Within r2SCAN, strontium chlorapatite (Sr5(PO4)3Cl) is found to have an electron–LO-phonon coupling constant αe of 3.14, an e⁻ polaron binding energy of 149 meV, a polaronic electron mass of 0.94 m_e and an averaged LO-phonon energy ELO of 46 meV.
Within r2SCAN with spin–orbit coupling, electron transport in BaSn(PO4)2 in C2/m, #12 is found to have a maximum power factor per unit relaxation time (PF/τ) at 300 K of 3.3 ×10¹⁰ W/(m K² s), a maximum power factor per unit relaxation time (PF/τ) at 600 K of 8.8 ×10¹⁰ W/(m K² s) and a maximum power factor per unit relaxation time (PF/τ) at 900 K of 15 ×10¹⁰ W/(m K² s).
Within r2SCAN with spin–orbit coupling, electron transport in Hf3Ni4Sb4 in I-42m, #121 (remark: The undoped crystal's own electrons and holes change the coefficient by 10 μV/K or more up to 10¹⁸ per cm³ at 600 K and up to 10¹⁹ at 900 K, and the second set's often at heavier doping and lower temperature too. Those values hang on the gap, and on giving electrons and holes the same relaxation time. HSE06 gives these bands a gap of 0.84 eV) is found to have a maximum power factor per unit relaxation time (PF/τ) at 300 K of 14 ×10¹⁰ W/(m K² s), a maximum power factor per unit relaxation time (PF/τ) at 600 K of 40 ×10¹⁰ W/(m K² s) and a maximum power factor per unit relaxation time (PF/τ) at 900 K of 72 ×10¹⁰ W/(m K² s).
Holes in Ca5SnS6 in C2/m was studied in HSE06 with spin–orbit coupling, where its S (900 K, doping 1e+18 cm⁻³) equals 759 μV/K, its S (900 K, doping 1e+19 cm⁻³) equals 561 μV/K, its S (900 K, doping 1e+20 cm⁻³) equals 362 μV/K and its S (900 K, doping 1e+21 cm⁻³) equals 158 μV/K.
NiAs-type MnBi was studied in r2SCAN, where its mean onsite force constant of the manganese atoms equals 73 N/m and its mean onsite force constant of the bismuth atoms equals 79 N/m.
Within r2SCAN, NaBiF6 in R-3 is found to have an electron–LO-phonon coupling constant αe of 5.38, an e⁻ polaron binding energy of 220 meV, a polaronic electron mass of 6.2 m_e and an averaged LO-phonon energy ELO of 38 meV.
Within r2SCAN, SrZnO2 in Pna21, #33 is found to have a powder SHG coefficient of 1.60 pm/V, a max. d_SHG (all polarizations parallel) of 2.13 pm/V and a Miller δ of 0.091 pm/V.
MgCoP4O12 in C2/c, #15 was studied in r2SCAN+U, where its heat capacity per unit mass at constant volume and 298 K equals 0.705 J/g·K.
BiNiO3 in R3 (at 300 K) was studied in r2SCAN+U, where its ω at 50% κph accumulation (100 nm grains) equals 58 cm^-1 and its ω at 90% κph accumulation (100 nm grains) equals 133 cm^-1.
Within r2SCAN, La2MgSnO6 in P21/c, #14 is found to have a r.m.s. amplitude of vibration of tin parallel to the a axis at 298 K of 0.056 Å, a square root of the b-axis mean-square displacement of Sn at 298 K of 0.056 Å, a u_rms of Sn along c at 298 K of 0.056 Å, a r.m.s. amplitude of vibration of oxygen parallel to the a axis at 298 K of 0.082 Å, a square root of the b-axis mean-square displacement of O at 298 K of 0.085 Å and a u_rms of O along c at 298 K of 0.083 Å.
Free holes in KP in P212121, #19 was studied in r2SCAN with spin–orbit coupling, where its maximum power factor per unit relaxation time (PF/τ) at 300 K equals 8.5 ×10¹⁰ W/(m K² s), its maximum power factor per unit relaxation time (PF/τ) at 600 K equals 23 ×10¹⁰ W/(m K² s) and its maximum power factor per unit relaxation time (PF/τ) at 900 K equals 43 ×10¹⁰ W/(m K² s).
Within r2SCAN, BaSnGe3O9 in P-6c2, #188 is found to have a heat of formation of -2.1 eV atom⁻¹.